compound & symmetry & method & result \\
\hline
Y$_2$Zr$_2$O$_5$Se$_2$ & I4/mmm & DFT-r2SCAN & effective mass of conduction electrons within the a–b plane 0.54 m0 \\
Fe$_2$Ta$_2$O$_7$ & C2/m & r²SCAN+U & m$_e$* at 9° from the (100) plane normal 1.8 m0; m$_e$* (9° from [001]) 2.5 m0; conduction-band effective mass along b 3.0 m0 \\
orthorhombic MnNa₃H₇ & Fmm2, #42 & DFT-r2SCAN & electron mass parallel to the c-axis 1.2 m0; conduction-band effective mass along b 1.3 m0 \\
MnFeO(BO3) & Pnma & r²SCAN+U & conduction-band effective mass along b 2.7 m0; a-axis electron effective mass 29 m0; electron mass parallel to the c-axis 36 m0 \\
CdBrF & P2$_1$/m & r²SCAN+rVV10 & electron effective mass perpendicular to the bc plane 0.33 m0; conduction-band effective mass along b 0.37 m0; electron mass parallel to the c-axis 0.39 m0 \\
C$_{13}$H$_{14}$ClN$_5$ & P-1 & r²SCAN+rVV10 & m$_e$* (14° from [001]) 8.0 m0; electron effective mass at 26° from the a axis 16 m0; effective electron mass at 17° to the b* axis 30 m0 \\
C$_{12}$H$_{14}$N$_2$O$_8$S$_2$ & P2$_1$/c & r²SCAN+rVV10 & a-axis electron effective mass 2.0 m0; conduction-band effective mass along b 30 m0; electron mass parallel to the c-axis 32 m0 \\
C$_8$H$_{20}$N$_6$S$_2$ & Cc & r²SCAN+rVV10 & a-axis electron effective mass 1.8 m0; conduction-band effective mass along b 5.8 m0 \\
Ag$_2$Mg(CO$_3$)$_2$ & C2/m & DFT-r2SCAN & conduction-band effective mass along b 0.41 m0; electron effective mass at 10° from the a axis 0.50 m0; electron m* at 10° relative to the a–b plane normal 0.76 m0 \\
Na$_2$PmErTe$_4$ & P2/m & r²SCAN+rVV10 & conduction-band effective mass along b 0.39 m0; electron effective mass at 9° from the a axis 0.44 m0; electron m* at 9° relative to the a–b plane normal 0.67 m0 \\
K$_2$Cd$_3$Br$_8$ & C2/m & r²SCAN+rVV10 & conduction-band effective mass along b 0.35 m0; m$_e$* (8° from [001]) 0.40 m0; m$_e$* at 8° from the (100) plane normal 0.42 m0 \\
RbLiPdF6 & P312 & DFT-r2SCAN & effective mass of conduction electrons within the a–b plane 16 m0; electron mass parallel to the c-axis 37 m0 \\